DFT results

1. Np3CdRb4O12 (Im-3m): r²SCAN+U average atomic basin volume of rubidium from Bader analysis 22.1 Å³, average atomic basin volume of cadmium from Bader analysis 15.1 Å³, average atomic basin volume of neptunium from Bader analysis 13.9 Å³, average atomic basin volume of oxygen from Bader analysis 14.3 Å³
2. nadorite (PbSbO2Cl): r²SCAN average atomic basin volume of lead from Bader analysis 21.6 Å³, average atomic basin volume of antimony from Bader analysis 18.6 Å³, average atomic basin volume of oxygen from Bader analysis 13.3 Å³, average atomic basin volume of chlorine from Bader analysis 28.0 Å³
3. Rh3Ru2Ca2B4 (Fmmm): r²SCAN average atomic basin volume of calcium from Bader analysis 12.9 Å³, average atomic basin volume of ruthenium from Bader analysis 17.6 Å³, average atomic basin volume of rhodium from Bader analysis 17.7 Å³, average atomic basin volume of boron from Bader analysis 9.3 Å³
4. Sn4Cu3CaO12 (Im-3): r²SCAN average atomic basin volume of calcium from Bader analysis 11.7 Å³, average atomic basin volume of copper from Bader analysis 10.2 Å³, average atomic basin volume of tin from Bader analysis 9.6 Å³, average atomic basin volume of oxygen from Bader analysis 12.0 Å³
5. InPt2Zr2Sb (I-42d): r²SCAN average atomic basin volume of zirconium from Bader analysis 14.9 Å³, average atomic basin volume of platinum from Bader analysis 26.7 Å³, average atomic basin volume of indium from Bader analysis 21.5 Å³, average atomic basin volume of antimony from Bader analysis 25.1 Å³
6. NbBi3O7 (P-1): r²SCAN average atomic basin volume of bismuth from Bader analysis 19.0 Å³, average atomic basin volume of niobium from Bader analysis 9.0 Å³, average atomic basin volume of oxygen from Bader analysis 14.0 Å³
7. Sr(OH)Br·4H2O (P-1): r²SCAN+rVV10 average atomic basin volume of strontium from Bader analysis 16.5 Å³, average atomic basin volume of oxygen from Bader analysis 16.4 Å³, average atomic basin volume of hydrogen from Bader analysis 2.1 Å³, average atomic basin volume of bromine from Bader analysis 40.4 Å³
8. MnZn13 (C2/m): r²SCAN average atomic basin volume of manganese from Bader analysis 14.5 Å³, average atomic basin volume of zinc from Bader analysis 14.7 Å³
9. Pt2Ca2As (Immm): r²SCAN average atomic basin volume of calcium from Bader analysis 13.4 Å³, average atomic basin volume of platinum from Bader analysis 26.3 Å³, average atomic basin volume of arsenic from Bader analysis 24.8 Å³
10. CeAg3I8 (R-3m): r²SCAN+rVV10 average atomic basin volume of silver from Bader analysis 20.1 Å³, average atomic basin volume of cerium from Bader analysis 20.3 Å³, average atomic basin volume of iodine from Bader analysis 43.2 Å³
11. MoI3 (P63/mcm): r²SCAN+U+rVV10 average atomic basin volume of molybdenum from Bader analysis 16.6 Å³, average atomic basin volume of iodine from Bader analysis 44.4 Å³
12. Sr3Na3Sb2As (P-62m): r²SCAN+rVV10 average atomic basin volume of sodium from Bader analysis 10.5 Å³, average atomic basin volume of strontium from Bader analysis 22.6 Å³, average atomic basin volume of antimony from Bader analysis 58.1 Å³, average atomic basin volume of arsenic from Bader analysis 54.6 Å³
13. Al4Ga3Zn (Imm2): r²SCAN average atomic basin volume of zinc from Bader analysis 18.5 Å³, average atomic basin volume of gallium from Bader analysis 20.6 Å³, average atomic basin volume of aluminum from Bader analysis 14.1 Å³
14. Ba4Se2BrCl (P2/m): r²SCAN+rVV10 average atomic basin volume of barium from Bader analysis 30.0 Å³, average atomic basin volume of selenium from Bader analysis 41.4 Å³, average atomic basin volume of bromine from Bader analysis 38.9 Å³, average atomic basin volume of chlorine from Bader analysis 34.1 Å³
15. WNiDyNaO6 (P2_1): r²SCAN+U average atomic basin volume of sodium from Bader analysis 7.9 Å³, average atomic basin volume of dysprosium from Bader analysis 12.7 Å³, average atomic basin volume of nickel from Bader analysis 8.8 Å³, average atomic basin volume of tungsten from Bader analysis 8.6 Å³, average atomic basin volume of oxygen from Bader analysis 12.5 Å³
16. Zr6In2H (Fm-3m): r²SCAN average atomic basin volume of zirconium from Bader analysis 19.4 Å³, average atomic basin volume of indium from Bader analysis 28.7 Å³, average atomic basin volume of hydrogen from Bader analysis 6.0 Å³